Calculated properties

## an isolated pair of neutral Rh and Ta atoms, lowest electronic state found
scalar-relativistic r2SCAN results
highest occupied molecular orbital (HOMO) energy at r = 1.4 Å: -3.65 eV
highest occupied molecular orbital (HOMO) energy at r = 1.5 Å: -3.67 eV
highest occupied molecular orbital (HOMO) energy at r = 1.6 Å: -3.68 eV
highest occupied molecular orbital (HOMO) energy at r = 1.8 Å: -3.74 eV
highest occupied molecular orbital (HOMO) energy at r = 2 Å: -3.79 eV

## amorphous SiOCN (hydrogen content 11 at.%, cell composition Si40O40N18C10H14), reaction Si-O + NH3 → Si-NH2 + H-O of one molecule with one Si-O bond, prior to gas exposure, at one typical 1.64 Å bond between the Si to be attacked (bound to 4 O) and the leaving O (bound to 2 Si, bond angle 114°)
r2SCAN+rVV10 results
remark: the glass is a bond-switching model
net charge on the attacked Si by Bader partitioning: 3.25 e
partial charge (Bader) on the leaving O: -1.63 e

## gaseous Ir(O2CH)2, name: bis(formato)iridium
CCSD(T)//ωB97X-D3(BJ) results
remark: not checked against measurements; a ground state's spin is unsure
EA_ad: 1.62 eV
E(neutral) − E(anion) at the anion's equilibrium geometry: 1.78 eV

## monoclinic HfO2, space group P21/c, doped with scandium (6.25% of cation sites) and containing 1.56% compensating oxygen vacancies, Hf30Sc2O63 SQS supercell, one configuration, matched to the polar phase's (001) plane at 0% biaxial strain, own lowest-energy orientation
PBEsol results
remark: not checked against measurements
mean strain-clamped static permittivity, electronic plus ionic: 18.0
static permittivity normal to the film at fixed strain, with its long axis along the film's normal and its twofold axis in the film's plane: 15.4
⟨ε_∞⟩: 4.94
lowest principal clamped static permittivity ε^S: 15.0
intermediate principal value of the clamped static dielectric tensor: 19.2
largest principal static relative permittivity ε^S: 19.8

## amorphous MoO3 with 4.1 OH per nm² (a model of molybdenum's native oxide), HfCl4 adsorbed, 1.46 nm² cell, gas at 10 Pa
transition-state theory on r2SCAN+rVV10 results
remark: not checked against measurements; one patch of a glass that a learned potential made
log10 θ_eq of the intact molecule at 250 °C, neglecting reactions: -3.3

## α-Al2O3, C_Al, charge +1, C3 symmetry, local vibrational mode: the highest of 2, 2-fold degenerate
RPBE at r2SCAN's lattice results
remark: its lab check passed, but had no case like this
ν_harm: 1375 1/cm

## bare tungsten(110), reaction Ta(NMe2)5 → Ta(NMe2)4* + NMe2* (Ta(NMe2)5 = pentakis(dimethylamido)tantalum) at a full inhibitor layer of (dimethylamino)trimethylsilane (bound by SiMe3(NMe2) → SiC5H14N* + ½ H2; 2.0 per nm²), cell footprint 1.48 nm²
r2SCAN+rVV10 results
remark: the inhibitors move aside, over an unknown barrier
net Bader charge of the reacting W atom at the TS: 0.29 e
net Bader charge of the reacting Ta atom at the TS: 2.50 e
net Bader charge of the reacting N atom at the TS: -1.18 e

## wurtzite ZnO (P63mc, #186), Cu_i, q = +1
r²SCAN results
d(Cu–Zn) for the 2nd closest Zn atom: 2.40 Å
k_stretch(Cu–Zn) for the 2nd closest Zn atom to Cu: 4.3 eV/Å²